Computed values

- CrMoP2 (chromium molybdenum phosphide) [P-3m1]: HSEsol (remark: doubtful: it includes the strain energy of another functional's geometry) total energy with respect to the P-6m2 configuration with 12% unlike-atom pairs -2.888 meV/atom